Task: estimate the r²SCAN result for the Zn_In defect in InAuPtSr (R3m) (substitution level 1/8).
Answer: unit-cell edge length a 4.648 angstrom, c lattice constant 15.66 angstrom, mean dopant–neighbour distance over the 6 closest atoms 2.677 angstrom and ΔV/V (per-atom volumes) -0.999 %

Q: What does MGGAC give for a sheet of Ag2TeI6 (P-31m) (2 layers)?
A: The IP is 6.35 eV.

Task: estimate the EV93 result for the (11-20) surface of CdInAsS (R3m) (8.5 Å film).
Answer: theoretical bandgap energy 1.61 eV

Task: estimate the HSE result for a (110) slab of GaZn4Ca5 (P4/mmm) (thickness t = 10.2 Å) (remark: doubtful: it includes the strain energy of another functional's geometry).
Answer: surface energy 0.67 J m⁻²

Experimentally, bulk ZnSe (F-43m) has a band gap of 2.82 eV.
Task: estimate the HSE result for a (11-20) slab of zinc(II) selenide (R3m) (thickness t = 6.0 Å).
Answer: theoretical minimum direct band gap 3.106 eV

Q: What does r²SCAN give for the Na_Pb defect (next to 6 Te) in Pb7S2Te5 (P-1) (substitution level 1/14)?
A: The substitution energy is -0.46 eV.

Task: estimate the r²SCAN result for the (110) surface of TiMnIrSn (F-43m) (8.7 Å film) (remark: doubtful).
Answer: surface energy 0.98 J m⁻²

Q: What does GGA-PBEsol give for ZnCd3Te4 (Cm)?
A: The average electron effective mass is 0.06 m_e.

Q: What does rMS-RPBEl give for the Nb_Ti defect (site 1 of 2) in D024 Pd3Ti (P63/mmc) (substitution level 1/12) (remark: doubtful: it includes the strain energy of another functional's geometry)?
A: The substitution energy is 1.05 eV.

Task: estimate the GGA-PBEsol result for the (10-10) surface of BaAuO2 (R-3m) (10.9 Å film).
Answer: density of states within about 0.2 eV of the Fermi energy 1.487 states/eV per atom

Task: estimate the r²SCAN result for AuCu5Co4Hf6 (Amm2).
Answer: crystal density 12.21 g/cm^3, mean NN distance 2.562 angstrom, unit-cell edge length a 6.349 angstrom, b lattice parameter 11.66 angstrom, c lattice constant 6.692 angstrom and average bond length from Au to its 12 closest atoms 2.891 angstrom

Task: estimate the GGA-PBEsol result for FeMnTi2 (P4/mmm).
Answer: mean atomic volume 12.6 Å³ per atom

Q: What does HSE give for Sn3Ge5Si4 (Cm)?
A: The theoretical occupied-unoccupied gap is 0.157 eV.

Q: What does HSE give for a neutral Ba interstitial in BaSrTe2 (R-3m) (28-atom cell, from the pure elements) (remark: doubtful: it includes the strain energy of another functional's geometry)?
A: The formation enthalpy is 2.92 eV.

Q: What does HISS give for a sheet of CdI2-type SiS2 (P-3m1) (3 layers)?
A: The average electron effective mass is 0.26 m_e.

Q: What does GGA-PBEsol give for a (100) slab of SnInPd3 (C2/m) (thickness t = 9.7 Å)?
A: The theoretical bandgap energy is 0.00 eV.